Simulation summary

Calculations on MgCu$_{2}$Ga (Fm$\bar{3}$m) with DFT-r2SCAN yield a mean Bader basin volume (Mg) of 5.3 Å³, a mean Bader basin volume (Cu) of 16.4 Å³ and a mean Bader basin volume (Ga) of 16.8 Å³.